DFT results

perovskite SrTiO3 with 3 Sr replaced by Nd and 3 Ti by Al in a supercell of 8 formula units, stress-free P1 structure, one SQS configuration
functional: r²SCAN+rVV10
remark: not checked against measurements
mean bond length of Al: 1.915 Å
shortest bond of Al: 1.893 Å
effective coordination number of Al: 6
largest displacement of Al from its ideal site: 0.02 Å
largest displacement of O from its ideal site: 0.43 Å